Computed values

[WC] magnesium bismuth oxide MgBiO3 (space group R-3, rhombohedral), +2% (10-10) biaxial strain: calculated smallest direct gap = 0.854 eV
[PET-OMAD-S (machine-learned potential)] titanium molybdenum silicide Ti2MoSi (space group P42/mmc, tetragonal): shear modulus (Hill average) = 83.45 GPa, Young's modulus (Hill average) = 214.2 GPa, elastic constant C11 = 275.9 GPa, elastic constant C12 = 110.8 GPa, elastic constant C13 = 96.73 GPa, elastic constant C33 = 324.2 GPa